First-principles data

Formula  Symmetry  System  Functional  Remark  Result
o-HfO2  Pca21, #29  silicon replacing hafnium (Si_{Hf}), charge -1, spin 1/2, about C1 symmetry, nucleus: O with 1 Si at 1.71 Å and 2 Hf at 2.11 to 2.23 Å, 1.71 Å from the atom with the most spin  DD-PBE0 on HSE06 geometries  the electron may be partly the host's own  ¹⁷O isotropic hyperfine coupling constant -52.6 MHz; anisotropic part b of the ¹⁷O hyperfine interaction (A∥ = a_iso + 2b) -7.69 MHz; ¹⁷O quadrupole coupling constant 3.28 MHz; net unpaired spin inside the atomic Voronoi polyhedron 0.049 electrons
alpha-quartz SiO2  P3221  C on O's site next to interstitial H, charge 0, spin 1/2, about C1 symmetry, nucleus: O with 2 Si at 1.61 to 1.62 Å, 2.79 Å from the atom with the most spin  PBEsol on HSE06 geometries  -  ¹⁷O isotropic hyperfine coupling constant -2.04 MHz; anisotropic part b of the ¹⁷O hyperfine interaction (A∥ = a_iso + 2b) -4.22 MHz; ¹⁷O quadrupole coupling constant -4.78 MHz; net unpaired spin inside the atomic Voronoi polyhedron 0.025 electrons
alpha-Al2O3  R-3c, #167  missing aluminum atom adjacent to carbon replacing aluminum (v_{Al}–C_{Al}), charge +2, spin 2, about C1 symmetry, nucleus: O with 4 Al at 1.87 to 1.99 Å, 6.24 Å from the atom with the most spin  r2SCAN on HSE06 geometries  the ground state is unsure; in a test radical the isotropic part was over 25% off the all-electron value  ¹⁷O isotropic hyperfine coupling constant -7.62 MHz; anisotropic part b of the ¹⁷O hyperfine interaction (A∥ = a_iso + 2b) -6.08 MHz